DFT results

Calculations on Al2BrSb in No. 187 (using the Ga2SbBr cell parameters) with r2SCAN+rVV10 yield a density of states within about 0.2 eV of the Fermi level of 0.219 states/eV per atom. Calculations on Hf3Si8Zr in No. 8 with DFT (PBE) yield a density of states within about 0.4 eV of the Fermi level of 0.244 states/eV per atom. Calculations on TlPbI3 in Cmcm (+4.5% shear strain between [001] and [100]) with DFT (PBEsol) yield a hole mass (harmonic mean over directions) of 0.823 m_e. With r2SCAN meta-GGA, we obtain for Ba5Mn3O10 in I4/mmm a net moment of 0.61 μB per atom. With DFT (PBE), we obtain for Ga6InSb7 in No. 160 (-1% uniaxial strain parallel to [11-20]) a mean transverse strain of 0.251 %. Calculations on BrMn2P in No. 160 with rev-vdW-DF2 yield a net moment of 0.49 μB per atom. Calculations on Si2Sn in No. 119 (biaxial ε∥ = -0.8%, (110) plane) with DFT (PBEsol) yield a volume of 24.2 Å³ per atom. Calculations on thortveitite-type cadmium pyroarsenate in No. 12 with PW91 yield a theoretical smallest direct gap of 2.007 eV.